Simulation summary

compound, space group, method, result
rubidium lead indium chloride RbPb2InCl8, "P2/m, #10", r2SCAN+rVV10, avg. Bader vol. (Rb) 26.8 Å³; avg. Bader vol. (Pb) 25.3 Å³; avg. Bader vol. (In) 13.8 Å³; avg. Bader vol. (Cl) 33.3 Å³
SrFe2OSe2, "Pmmn, #59", DFT-r2SCAN, Fe 3d orbital occupancy per atom 6.4; DOS-weighted average of E − E_VBM over occupied Fe 3d states -3.39 eV; O 2p orbital occupancy per atom 5.2; DOS-weighted average of E − E_VBM over occupied O 2p states -5.01 eV; Se 4p orbital occupancy per atom 5.0; DOS-weighted average of E − E_VBM over occupied Se 4p states -3.77 eV